DFT results

[DFT-PBE] EuMg2As2 in P-3m1: total magnetic moment per atom = 1.4 μ_B/atom
[r²SCAN+rVV10] BaGdTe2I in Pnma: E_f = -1.8 eV per atom
[DFT-r2SCAN] NaCuPd2O4 in P42/mmc: mean atomic volume = 11 Å³/atom
[DFT-r2SCAN] MnPd3O8 in R-3m: mean atomic volume = 12 Å³/atom
[DFT-r2SCAN] calcium tellurite (CaTeO3) in P2_1: total magnetic moment per atom = 0.0 μ_B/atom
[DFT-r2SCAN] Sr2FeAsO6 in Fm-3m: mean atomic volume = 11 Å³/atom
[DFT-r2SCAN] RbCr2H5S in Amm2: total magnetic moment per atom = 0.0 μ_B/atom
[DFT-PBE] ErMgNi4 in F-43m: density = 8.34 g/cm3, energy above the lowest-energy combination of other phases = -54 meV/atom, Fermi-level density of states = 0.80 per eV per atom
[HSEsol] LiAgIn2Te4 in I-42m: E_f = -0.6 eV per atom
[DFT-r2SCAN] Ba2BeIrO6 in P-3m1: E_f = -2.1 eV per atom
[DFT-r2SCAN] LaAuAl in P-6m2: density = 8.26 g/cm3, energy above the lowest-energy combination of other phases = 38 meV/atom, Fermi-level density of states = 0.80 per eV per atom
[DFT-r2SCAN] Zr3O4S2 in I4/mmm: average sound velocity vm = 4.72 km s⁻¹, maximum sound velocity over all directions = 8.27 km s⁻¹, slowest speed of sound in any crystal direction = 3.77 km s⁻¹, polycrystalline acoustic impedance = 44.1 MRayl, Cahill–Watson–Pohl κL,min at room temperature = 1.28 W/m-K